DFT results

[HSE06 on r2SCAN geometries] amorphous In-Ga-O with In:Ga = 1:2, O atom (bonded to 2 In and 1 Ga; 3.29 Å from the defect) at an O vacancy (charge 0; the missing O was bonded to 2 In and 1 Ga; nearest metals Ga at 1.6 Å, In at 1.7 Å, In at 2.7 Å, In at 2.9 Å and Ga at 3.4 Å) (remark: such values missed their lab check; a learned potential made the glass): NQCC C_Q for ¹⁷O = 6.00 MHz